First-principles data

## Si3≡C• adatom over a second-layer C near the polar-face SiO₂/4H-SiC interface, 0.5 Å into the amorphous SiO2 from interface 1, the Si face, (0001), of 4H-SiC against SiO2, total charge 0, reaction: C• + HF → C-F + H
HISS results
remark: one path at one site in one model; a route with other bond changes is lower; the released atom ends up bonded, not free; an end point may not be fully relaxed; more than one step, with one saddle converged; not checked against measurements
apparent activation energy relative to the separated neutral dangling bond and gas-phase HF: 1.58 eV